Simulation summary

When a neutral Sb vacancy in In4As3Sb (I-42m) (32-atom cell, from the pure elements) is calculated with HSE06 (remark: doubtful: it includes the strain energy of another functional's geometry), the defect formation energy is 2.9 eV. When Pt3Ba(10-10) surface (R-3m) (5.2 Å slab) is calculated with HSE12s, the density of states within about 0.2 eV of the Fermi level is 0.494 states/eV per atom. We ran r²SCAN on W7V2(10-10) surface (P-3m1) (11.4 Å slab) and found that its density of states within about 0.2 eV of the Fermi level is 0.607 states/eV per atom. When chalcopyrite silver indium telluride is calculated with rev-vdW-DF2, the calculated gap between filled and empty levels is 0.068 eV. We ran PBEsol on As_Si in Ga2LaSi2 (P-3m1) (1/18 substitution) and found that its density of states within about 0.4 eV of the Fermi level is 0.396 states/eV per atom. When neutral V_Mg in Pb3MgS3Se (P1) (32-atom cell, chemical potentials of the pure elements) is calculated with AM05 (remark: doubtful: it includes the strain energy of another functional's geometry), the defect formation energy is 3.9 eV. We ran r²SCAN on Mn_Si in chalcopyrite cadmium silicon phosphide (1/10 substitution) (remark: doubtful) and found that its substitution energy is 1.0 eV. When a nanosheet of Zr2HfS6 (P-31m) (2-layer stack) is calculated with rev-vdW-DF2, the electron affinity is 5.5 eV. We ran r²SCAN on N substituting for C in Sn2Si7C (R3m) (1 in 4) and found that its lattice constant a is 3.876 Å, its lattice constant c is 47.59 Å, its mean distance from the doped site to its nearest neighbour is 1.818 Å and its change in volume per atom is 0.125 %. When InPdTiZr (P4mm) is calculated with WC (remark: doubtful: it includes the strain energy of another functional's geometry), the energy of formation is -0.4 eV per atom. When neutral V_K (16-fold site) in TaK7As4 (Pmn21) (24-atom supercell) is calculated with r²SCAN, the net spin moment of the cell is 1 μB and the largest spin moment on one atom is 0.182 μB. Experimentally, bulk InPd2Zr (Heusler, Fm-3m) has a band gap of 0 eV (a metal, no gap). We ran LDA (VWN) on InPd2Zr(110) surface (P4/mmm) (4.8 Å slab) and found that its calculated band gap is 0.0 eV.